According to r2SCAN ΔSCF, an O atom (neighbours Ga at 1.80 Å (which has 4 O), Zn at 1.87 Å (4 O), In at 2.20 Å (6 O); 3.53 Å from the defect) at an O vacancy (charge 0; the missing O was bonded to 1 Ga and 2 Zn; nearest metals Zn at 1.8 Å, Zn at 2.4 Å, Ga at 3.5 Å, Zn at 3.6 Å and Zn at 3.6 Å) in amorphous InGaZnO4 (remark: not checked against measurements; a learned potential made the glass; it may ionize in a larger cell; includes a lasting rearrangement of the glass) has a core-level O 1s binding-energy shift (relative to its element's mean in the defect-free film) of -0.36 eV.